DFT results

| compound | symmetry | case | method | remark | result |
|---|---|---|---|---|---|
| AlIr4 | I4/m | - | HSE | doubtful: it includes the strain energy of another functional's geometry | formation energy from the elements -0.38 eV atom⁻¹ |
| BaCaSn | - | (001)-oriented film, approx. thickness 10 Å, Mg instead of the outermost Ba | HSE | - | E_vac − E_VBM 3.34 eV |
| Co2GaSc3 | P4/mmm | Ni_Co, sublattice concentration 1/8 | MACE-MPA-0 (machine-learned potential) | - | substitutional energy -0.27 eV |
| La3Al4 | Immm | - | SG4 | - | electronic density of states near the Fermi level (within about 0.4 eV) 1.068 states/eV per atom |
| ruthenium monoboride (10-10) | P63/mmc | 4.9 Å thick | GGA-PBEsol | - | electron work function 5.30 eV |
| Ni8PtSi3 | P1 | dopants far apart | r²SCAN | - | electronic density of states near the Fermi level (within about 0.4 eV) 0.676 states/eV per atom |
| Y2Rh5P2 | P4/mmm | neutral Y vacancy (16-fold site), 36-atom cell | r²SCAN | - | electronic density of states near the Fermi level (within about 0.4 eV) 0.500 states/eV per atom |
| AuBa2Ga3Ge4 | P-4m2 | V_Ga^0 (5-fold site), 40-atom supercell | r²SCAN | - | electronic density of states near the Fermi level (within about 0.4 eV) 0.331 states/eV per atom |
| AcZnPO | R-3m | Ba substituting for Ac, 1 in 8 | HSE | - | calculated largest energy gap near the Fermi level 1.633 eV; calculated energy of the lowest unoccupied state relative to the highest occupied state 0.000 eV |
| pentavanadium octasulfide | C2/m | Sb_V (site 1 of 3), sublattice concentration 1/10 | GGA-PBEsol | - | lattice parameter along the a axis 11.19 Å; b-axis lattice constant 6.535 Å; cell parameter along the c axis 7.980 Å; ⟨d_NN⟩ (dopant site, 6-fold coordination) 2.616 Å; per-atom volume change ΔV/V_0 8.125 % |
| Co3IrLa2 | R-3m | - | r²SCAN | - | density 10.81 g/cc; average nearest-neighbour interatomic distance 2.740 Å; lattice parameter along the a axis 5.173 Å; cell parameter along the c axis 12.86 Å; mean interatomic distance between iridium and its 6 nearest neighbouring atoms 2.612 Å; mean interatomic distance between cobalt and its 6 nearest neighbouring atoms 2.595 Å |
| Zr2CoGe | P21/m | (001) surface, 13.7 Å film | GGA-PBEsol | - | specific surface energy 1.88 J/m2 |
| BiCoLa4Sn | P21/m | V_Sn^0, 28-atom supercell | GGA-PBEsol | doubtful: it relaxed to a cell whose proportions differ from the given one's by over 8% | electronic density of states near the Fermi level (within about 0.4 eV) 0.838 states/eV per atom |
| Hf2ZrAlN | Cmc21 | - | MS-PBEl | - | volume 16.9 A^3/atom |
| Ge2La5Sn | Fmmm | - | r²SCAN | - | lattice parameter along the a axis 11.85 Å; b-axis lattice constant 11.85 Å; cell parameter along the c axis 14.27 Å |
| AlC6Nb12Si5 | P-62m | - | WC | doubtful: the average over energy may be far from the value at the Fermi level itself, and can even change the other way | electronic density of states near the Fermi level (within about 0.4 eV) 0.394 states/eV per atom |
| Ag2Pd3S (001) | P4132 | 5.4 Å thick | PET-OMAD-S (machine-learned potential) | - | specific surface energy 1.10 J/m2 |
| MgPd2Y | P4/mmm | Pb_Mg, sublattice concentration 1/8 | r²SCAN | - | lattice parameter along the a axis 3.408 Å; cell parameter along the c axis 6.535 Å; ⟨d_NN⟩ (dopant site, 8-fold coordination) 2.894 Å; per-atom volume change ΔV/V_0 1.391 % |
| NbCoSi | R-3m | - | r²SCAN | - | volume 15.1 A^3/atom |
| AlGaInSb3 | P3m1 | V_In^0 (site 2 of 2), 36-atom supercell | GGA-PBEsol | doubtful: the moment doesn't fit the electron count, so bands are partly filled on this k-mesh | total spin magnetic moment of the cell 0.581 μB; maximum local spin moment 0.063 μB |
| AsCs2F5 (100) | I4mm | 6.6 Å thick | SevenNet-0+D3(BJ) (machine-learned potential) | - | specific surface energy 0.26 J/m2 |
| L12 Pt3Ti | Pm-3m | Mg_Ti, sublattice concentration 1/8 | GGA-PBEsol | doubtful | electronic density of states near the Fermi level (within about 0.4 eV) 0.439 states/eV per atom |
| matlockite-type BaFI | P4/nmm | (100) surface, 11.5 Å film | HSE | - | EA 1.30 eV |
| ordered Ga2S1.5Te1.5 | Cm | two-dimensional (2D) nanosheet, 2L | HSE06+D3(BJ) | doubtful | electron work function 5.09 eV |